Simulation summary

Task: estimate the HSE result for La4SbP2Te [P2/m, no. 10].
Answer: lowest zone-center optical phonon frequency (negative if imaginary) 73.95 cm⁻¹

Task: estimate the MACE-MPA-0 (machine-learned potential) result for In2MnHf2S6 [C2/m, no. 12].
Answer: lowest zone-center optical phonon frequency (negative if imaginary) 11.58 cm⁻¹

Task: estimate the SevenNet-l3i5+D3(BJ) (machine-learned potential) result for delafossite CuInO2 [R-3m] (-1.5% uniaxial strain along [1-100], other dimensions held).
Answer: lowest zone-center optical phonon frequency (negative if imaginary) 120.0 cm⁻¹

Q: What does rev-vdW-DF2 give for AsGaO3 [P4mm, no. 99]?
A: The lowest zone-center optical phonon frequency (negative if imaginary) is -206.5 cm⁻¹.

Task: estimate the HSE06+D3 result for C8O4Te2 [Pnnm, no. 58] ((001) in-plane biaxial strain of +2%).
Answer: lowest zone-center optical phonon frequency (negative if imaginary) 20.56 cm⁻¹

Task: estimate the PET-OMat-S (machine-learned potential) result for SrPd5Ge2 [Immm].
Answer: lowest zone-center optical phonon frequency (negative if imaginary) 65.74 cm⁻¹

Q: What does SevenNet-l3i5 (machine-learned potential) give for PbGe4S2Te3 [Cm]?
A: The lowest zone-center optical phonon frequency (negative if imaginary) is 32.76 cm⁻¹.

Q: What does GGA-PBEsol give for KH2PO3S [Cm, no. 8] ((001) in-plane biaxial strain of +1%)?
A: The lowest zone-center optical phonon frequency (negative if imaginary) is 78.12 cm⁻¹, the mean clamped-ion dielectric constant is 2.775 and the mean long-wavelength refractive index is 1.666.

Q: What does MACE-MPA-0+D3(BJ) (machine-learned potential) give for Ca3Mg2Cu2P4 [P-3m1, no. 164]?
A: The lowest zone-center optical phonon frequency (negative if imaginary) is 82.98 cm⁻¹.

Task: estimate the GGA-PBEsol result for TiNb2Pt4Al [R-3m, no. 166].
Answer: lowest zone-center optical phonon frequency (negative if imaginary) 45.00 cm⁻¹

Q: What does HSE give for Lu2TeS [R3m, no. 160]?
A: The lowest zone-center optical phonon frequency (negative if imaginary) is 100.1 cm⁻¹.

Q: What does HSE give for La2TaN3O [Immm, no. 71]?
A: The lowest zone-center optical phonon frequency (negative if imaginary) is -146.1 cm⁻¹.

Task: estimate the MACE-MPA-0 (machine-learned potential) result for Ta4VFe5 [P4/mmm, no. 123].
Answer: lowest zone-center optical phonon frequency (negative if imaginary) 48.16 cm⁻¹

Q: What does SevenNet-l3i5 (machine-learned potential) give for Zr3Ir2Cu [Cmmm, no. 65] (remark: doubtful: it relaxed to a cell whose proportions differ from the given one's by over 8%)?
A: The lowest zone-center optical phonon frequency (negative if imaginary) is -53.96 cm⁻¹.

Task: estimate the PET-OMAD-S+D3(BJ) (machine-learned potential) result for CBr4 phase II (P = 4 GPa).
Answer: lowest zone-center optical phonon frequency (negative if imaginary) 16.88 cm⁻¹

Q: What does PET-OMat-S (machine-learned potential) give for LuScSi2 [Amm2, no. 38]?
A: The lowest zone-center optical phonon frequency (negative if imaginary) is 150.0 cm⁻¹.

Q: What does PET-OMat-S (machine-learned potential) give for PbSnSTe [I-4m2, no. 119]?
A: The lowest zone-center optical phonon frequency (negative if imaginary) is -107.8 cm⁻¹.

Q: What does SevenNet-0+D3(BJ) (machine-learned potential) give for La2InGaC2O2 [P3m1]?
A: The lowest zone-center optical phonon frequency (negative if imaginary) is 54.89 cm⁻¹.

Task: estimate the r²SCAN+D3(BJ) result for C6H10N22O4 [P-1, no. 2] (P = 3 GPa).
Answer: lowest zone-center optical phonon frequency (negative if imaginary) 65.68 cm⁻¹

Task: estimate the PET-OMat-S (machine-learned potential) result for FePdPt2Ni4 [P-4m2, no. 115].
Answer: lowest zone-center optical phonon frequency (negative if imaginary) 57.44 cm⁻¹

Task: estimate the PET-OMat-S (machine-learned potential) result for Ni2Ge2TeSe [P21, no. 4].
Answer: lowest zone-center optical phonon frequency (negative if imaginary) 76.84 cm⁻¹

Task: estimate the PET-OMat-S (machine-learned potential) result for Fe4PtPd3 [P4/mmm, no. 123].
Answer: lowest zone-center optical phonon frequency (negative if imaginary) 57.60 cm⁻¹

Q: What does GGA-PBEsol give for NaBeAs [P63/mmc, no. 194] ((10-10) in-plane biaxial strain of +1%)?
A: The lowest zone-center optical phonon frequency (negative if imaginary) is 63.53 cm⁻¹.

Task: estimate the MACE-MPA-0 (machine-learned potential) result for AgRhGeS4 [Imma].
Answer: lowest zone-center optical phonon frequency (negative if imaginary) 66.87 cm⁻¹

Task: estimate the GGA-PBEsol result for BeMg3Se2Te2 [Pmm2, no. 25].
Answer: lowest zone-center optical phonon frequency (negative if imaginary) 36.34 cm⁻¹, mean clamped-ion dielectric constant 5.694 and mean long-wavelength refractive index 2.386

Q: What does GGA-PBEsol give for Cr2PtB2 [Immm, no. 71] (remark: not the ground state; doubtful)?
A: The lowest zone-center optical phonon frequency (negative if imaginary) is 158.4 cm⁻¹.

Task: estimate the rVV10 result for C8H7BrO2 [P-1, no. 2].
Answer: lowest zone-center optical phonon frequency (negative if imaginary) 41.49 cm⁻¹

Q: What does GGA-PBEsol give for CdGa2GeAs4 [I-42m, no. 121]?
A: The lowest zone-center optical phonon frequency (negative if imaginary) is 55.29 cm⁻¹.

Q: What does MACE-MPA-0 (machine-learned potential) give for MgHf4Co5 [P4/mmm]?
A: The lowest zone-center optical phonon frequency (negative if imaginary) is 40.62 cm⁻¹.

Q: What does PET-MAD-S 1.6+D3(BJ) (machine-learned potential) give for Hf3Si3N8 [C2, no. 5]?
A: The lowest zone-center optical phonon frequency (negative if imaginary) is 64.68 cm⁻¹.

Q: What does PET-OMat-S (machine-learned potential) give for Nb3FeCu [Fmmm, no. 69]?
A: The lowest zone-center optical phonon frequency (negative if imaginary) is 57.77 cm⁻¹.

Task: estimate the PET-OMat-S (machine-learned potential) result for FeIrPdMn [I-4m2, no. 119].
Answer: lowest zone-center optical phonon frequency (negative if imaginary) 105.7 cm⁻¹